Formula	Symmetry	Case	Functional	Remark	Result
BaMg6Ag2	P4/mmm	In_Mg center (site 2 of 3), 4.17% In substitution	DFT-r2SCAN	-	density of states within about 0.4 eV of the Fermi level 0.465 states/eV per atom
LaIr2GaGe	P4/nmm	-	r2SCAN+D3(BJ)	-	calculated band gap 0.00 eV
Y3Ag8	C2/m	(110)-oriented surface, film 7.6 angstroms in thickness	MS0	-	calculated band gap 0.00 eV
MgZnGa	P-6m2	(11-20)-oriented surface, film 8.7 angstroms in thickness	r2SCAN+D3(BJ)	-	surface energy 1.10 J/m²
cubic niobium-tin	-	Fe_Sn center, 1 in every 8 substituted	vdW-DF-cx	-	density of states within about 0.4 eV of the Fermi level 1.072 states/eV per atom; net spin moment of the cell 0.003 μB
IrPt2	-	film with its surfaces parallel to the (10-10) planes, ~12 Å slab cut parallel to {211} of the cubic parent structure, with Ag occupying the outermost Pt sites	DFT (LDA)	-	calculated band gap 0.00 eV
In5Ga3As5Sb3	Cm	As_Sb[0] center (site 1 of 3), 48-atom host supercell, chemical potentials taken from the elemental phases	DFT-r2SCAN	-	formation energy -0.58 eV
Mg3ZrPt2	Pmc21	(110)-oriented surface, film 7.4 angstroms in thickness	DFT-HSE06	-	calculated band gap 0.00 eV
rhombohedral BaTiO3	R3m	Cu substituting for Ti, 1 in 9	PBEsol+DMFT	-	largest lasting moment of a d shell in the paramagnet 0.420 μB; largest instantaneous moment of a d shell 0.941 μB
ScSe2	P-1	nanosheet, thickness 1 layer	HSE06+D3	-	mean distance to the nearest neighbour 2.530 Å; height between the outermost atoms 3.267 Å; lattice constant a 3.863 Å; lattice constant b 7.083 Å
LaIrSn3	I4mm	(100)-oriented surface, film 9.5 angstroms in thickness	HSE12s	doubtful	density of states within about 0.2 eV of the Fermi level 0.402 states/eV per atom
B2 GdAl	Pm-3m	(110) surface, 5.1 Å film	DFT-PBEsol	-	mean distance to the nearest neighbour 3.088 Å; distance between the film's outermost nuclei 3.114 Å; shortest distance between two atoms 3.088 Å
Sr2Ag3In6	P-62m	-	PET-MAD-S 1.6 (machine-learned potential)	-	lowest optical phonon at the zone centre (negative if imaginary) 41.76 cm⁻¹
gallium antimonide (GaSb)	P42/mnm	(001)-oriented surface, film 6.5 angstroms in thickness	DFT-PBEsol	-	surface energy 0.49 J/m²
CrNi5	P4/mmm	(110) surface, 6.9 Å film	DFT-PBEsol	doubtful	surface energy 2.81 J/m²
Sc4RuCo	I422	V_Co[0] center, 24 atoms per supercell	DFT-HSE06	-	density of states within about 0.4 eV of the Fermi level 0.770 states/eV per atom
Nb5W	Cmmm	V_Nb[0] center (next to 12 Nb and 2 W), supercell size: 24 atoms, chemical potential limit: Nb-rich	DFT-PBEsol	-	formation energy 3.52 eV
Sc2BiSe	R-3m	-	DFT-HSE06	-	density of states within about 0.2 eV of the Fermi level 0.406 states/eV per atom; mean Fermi velocity 5.492 10⁵ m/s
Ti2ZnAl3	-	film with its surfaces parallel to the (100) planes, around 8 Å in thickness, indices relative to the ordered structure's axes	TM	-	work function 4.21 eV
Zr6FeAl2	P-62m	Fe_Zr[0] center (13-fold site), 27-atom host supercell, chemical potentials taken from the elemental phases	DFT-HSE06	doubtful: it includes the strain energy of another functional's geometry	formation energy -0.02 eV
Zr3Ga5	Cmcm	-	DFT-HSE06	-	density of states within about 0.4 eV of the Fermi level 0.300 states/eV per atom
Ta6WMo5	Immm	-	r2SCAN+SOC	-	density of states within about 0.4 eV of the Fermi level 0.746 states/eV per atom
BaRhZn2	R3m	(11-20)-oriented surface, film 8.7 angstroms in thickness	PET-OMat-S (machine-learned potential)	-	surface energy 0.63 J/m²
Bi2Sb2S3Te3	Pm	-	rVV10	-	lowest optical phonon at the zone centre (negative if imaginary) 26.25 cm⁻¹